Relaxed structures from a DFT study of these cases:
- an O vacancy with added 2 F near the interface of amorphous Al2O3 on β-Ga2O3(-201)
- an O vacancy near the interface of amorphous Al2O3 on β-Ga2O3(-201)

They can include metastable forms and reference structures, such as a clean host or a free molecule. Learned potentials proposed many of the starting structures, and made any amorphous part.

A periodic cell (Al48F2Ga60O161), relaxed in HSE06:
271
Lattice="10.5862 0 0 0.3246 10.5813 0 0 0 25.3893" pbc="T T T"
Al 0.46 9.937 0.028
Ga 5.968 8.687 0.12
Ga 3.671 6.663 0.214
Ga 9.873 2.256 0.349
Ga 7.833 0.147 0.423
Ga 1.682 4.24 0.443
O 3.371 4.859 0.815
O 5.444 6.946 0.772
O 7.604 9.081 1.029
O 0.981 2.673 1.08
O 0.391 5.517 1.067
O 4.761 9.956 1.103
O 9.592 0.47 1.176
O 3.881 1.909 1.236
O 6.203 4.016 1.155
O 8.386 6.132 1.162
O 6.651 1.435 1.26
O 2.61 7.696 1.287
O 10.486 8.496 1.313
O 1.846 10.43 1.315
O 8.811 3.387 1.41
Ga 6.453 5.889 2.006
Ga 4.34 3.764 2.071
Ga 2.074 1.604 2.224
Ga 1.035 7.196 2.241
Ga 8.689 8.031 2.181
Ga 3.213 9.281 2.158
Ga 5.067 0.797 2.412
Ga 7.268 2.902 2.475
Ga 9.375 4.951 2.472
Ga 10.842 10.114 2.624
O 2.76 3.218 3.143
O 4.935 5.316 3.105
O 7.115 7.367 3.137
O 3.316 0.392 3.291
O 5.505 2.528 3.328
O 9.891 6.721 3.254
O 7.665 4.639 3.353
O 2.072 6.035 3.412
O 4.29 8.192 3.406
O 1.484 8.839 3.405
O 9.253 9.457 3.443
O 0.622 1.084 3.473
O 6.456 10.26 3.502
O 8.323 1.769 3.594
O 10.519 3.932 3.559
Ga 3.783 6.501 3.932
Ga 1.657 4.364 4.046
Ga 5.988 8.54 4.002
Ga 10.007 2.268 4.139
Ga 7.792 0.107 4.151
Ga 3.201 0.526 5.147
Ga 9.76 6.89 5.126
Ga 5.389 2.648 5.185
Ga 7.567 4.771 5.2
Ga 1.385 8.962 5.244
O 4.902 0.963 5.708
O 7.082 3.087 5.744
O 9.272 5.212 5.71
O 0.856 7.285 5.727
O 3.074 9.437 5.733
O 3.674 6.606 5.835
O 4.239 3.841 5.936
O 1.507 4.495 5.907
O 6.423 5.97 5.933
O 8.619 8.063 5.944
O 5.875 8.714 5.883
O 7.692 0.265 5.991
O 2.067 1.716 5.951
O 9.876 2.392 5.985
O 10.8 10.172 5.979
Ga 2.68 3.262 6.947
Ga 4.858 5.397 6.915
Ga 1.914 6.234 6.929
Ga 7.065 7.498 6.948
Ga 4.111 8.358 6.913
Ga 0.51 1.14 6.978
Ga 8.116 2.03 7.009
Ga 10.296 4.148 6.962
Ga 9.24 9.598 6.985
Ga 6.268 10.488 6.967
O 5.276 7.133 7.939
O 2.543 7.779 7.927
O 9.319 0.784 8.001
O 6.542 1.464 7.991
O 0.928 2.923 7.957
O 8.741 3.579 7.997
O 3.113 5.035 7.967
O 0.366 5.66 7.978
O 7.469 9.242 7.984
O 4.726 9.896 7.961
O 1.561 0.056 8.189
O 3.717 2.196 8.18
O 5.904 4.344 8.184
O 8.109 6.423 8.188
O 10.285 8.527 8.202
Ga 3.25 0.51 8.734
Ga 5.389 2.678 8.731
Ga 1.4 8.953 8.749
Ga 7.588 4.77 8.778
Ga 9.803 6.85 8.769
Ga 0.8 3.082 9.812
Ga 2.984 5.175 9.838
Ga 5.16 7.267 9.801
Ga 9.238 0.905 9.871
Ga 7.374 9.348 9.857
O 0.36 1.386 10.308
O 6.857 7.659 10.331
O 2.5 3.491 10.369
O 4.677 5.601 10.399
O 9.055 9.813 10.413
O 3.169 0.648 10.598
O 5.276 2.813 10.601
O 10.225 4.226 10.643
O 7.48 4.87 10.648
O 9.715 6.963 10.623
O 4.049 8.453 10.633
O 1.31 9.063 10.595
O 6.237 10.574 10.641
O 8.061 2.091 10.657
O 1.852 6.343 10.694
Ga 1.436 0.319 11.526
Ga 6.431 1.611 11.551
Ga 3.528 2.452 11.646
Ga 7.871 6.574 11.611
Ga 4.686 9.988 11.648
Ga 8.689 3.638 11.679
Ga 5.684 4.56 11.695
Ga 0.26 5.77 11.68
Ga 2.48 7.898 11.658
Ga 10.101 8.745 11.678
O 10.796 10.409 12.398
O 8.431 8.109 12.451
O 2.003 1.847 12.6
O 4.122 3.99 12.639
O 4.759 1.204 12.69
O 6.916 3.291 12.714
O 6.31 6.075 12.671
O 2.92 9.63 12.657
F 7.471 0.543 12.827
O 9.12 5.388 12.759
O 0.649 7.591 12.838
O 9.722 2.553 12.865
O 1.304 4.699 12.854
O 5.741 8.939 12.87
O 3.47 6.872 12.959
Ga 0.839 3.02 13.39
Ga 9.413 0.846 13.461
Ga 2.968 5.177 13.461
Ga 5.174 7.291 13.463
Ga 7.456 9.207 13.511
F 9.23 9.683 13.916
Al 2.794 9.743 14.429
Al 4.678 1.211 14.505
Al 6.896 3.369 14.524
Al 9.149 5.487 14.585
Al 0.578 7.633 14.682
O 4.444 10.169 14.946
O 6.319 1.737 14.974
O 1.282 0.255 15.123
O 8.539 3.881 15.072
O 0.201 5.945 15.116
O 0.763 2.927 15.222
O 5.68 4.515 15.208
O 2.192 8.249 15.177
O 9.133 1.085 15.27
O 3.541 2.312 15.346
O 2.891 5.049 15.266
O 8.034 6.683 15.318
O 5.363 7.365 15.313
O 7.215 9.488 15.314
O 10.101 8.627 15.721
Al 6.453 6.053 15.915
Al 1.861 1.709 16.003
Al 4.064 3.896 16.104
Al 7.292 0.687 16.156
Al 9.642 2.725 16.218
Al 5.574 9.051 16.184
Al 10.483 10.346 16.298
Al 1.362 5.148 16.453
Al 8.483 8.253 16.529
Al 2.346 8.331 16.987
O 5.656 0.143 17.087
O 7.949 2.269 17.084
O 0.141 1.392 17.162
O 10.48 4.165 17.196
O 1.498 6.796 17.35
O 3.972 9.052 17.268
O 8.723 10.225 17.273
O 2.659 4.187 17.433
O 6.921 5.242 17.402
O 6.76 8.071 17.377
O 2.642 1.063 17.544
O 1.115 9.514 17.512
O 5.088 3.517 17.676
O 9.287 7.141 17.794
Al 4.107 0.144 17.923
Al 6.958 3.397 18.1
Al 1.135 0.478 18.32
Al 8.169 5.917 18.412
Al 3.807 4.115 18.735
Al 0.332 7.383 18.723
Al 7.774 0.537 18.855
Al 10.207 4.093 18.924
O 8.452 4.239 19.004
Al 6.615 8.258 19.144
O 6.608 1.912 19.189
O 10.717 5.716 19.581
O 2.099 7.889 19.644
O 4.356 0.436 19.678
O 4.166 5.554 19.684
O 4.91 8.334 19.728
O 7.54 9.619 19.727
O 7.435 6.78 19.763
O 9.126 0.678 19.921
O 0.454 2.863 19.871
O 10.305 8.578 19.93
O 1.167 0.186 19.984
O 3.472 2.935 20.009
Al 3.602 7.166 20.136
Al 5.197 2.061 20.294
Al 1.926 3.063 20.833
Al 1.228 9.104 20.848
Al 4.402 9.706 20.805
Al 10.516 1.269 20.92
Al 9.058 9.593 20.877
O 5.796 3.711 20.987
Al 0.316 5.801 21.326
Al 5.02 5.29 21.36
Al 7.971 6.481 21.427
O 1.656 4.646 21.688
O 4.088 6.854 21.816
O 2.907 9.416 21.774
O 9.227 5.224 21.853
O 8.642 8.017 21.93
O 10.595 10.229 21.931
O 5.396 1.465 21.985
O 1.56 1.825 21.972
O 0.894 7.303 22.014
O 6.397 6.223 22.114
O 5.531 9.312 22.093
O 9.484 2.198 22.251
O 8.139 10.523 22.342
Al 6.153 0.058 22.755
Al 5.598 3.126 22.772
O 4.279 4.399 22.781
Al 5.476 7.64 22.836
Al 8.879 3.721 22.911
Al 9.257 0.635 23.223
Al 2.64 4.752 23.181
O 7.184 3.685 23.5
Al 3.096 9.404 23.561
Al 1.729 1.716 23.69
Al 0.969 7.365 23.741
Al 8.62 8.3 23.673
O 6.913 7.973 23.991
O 3.045 0.525 24.107
O 2.05 3.403 24.16
O 2.187 6.128 24.222
O 9.855 7.041 24.246
O 4.259 8.154 24.192
O 1.521 8.945 24.268
O 0.232 1.022 24.366
O 5.264 2.408 24.414
O 9.741 4.143 24.416
O 9.415 9.724 24.412
O 6.187 10.493 24.506
O 8.257 1.665 24.684
Al 4.482 0.963 25.147
Al 6.813 2.865 25.151
Al 9.576 5.655 25.297
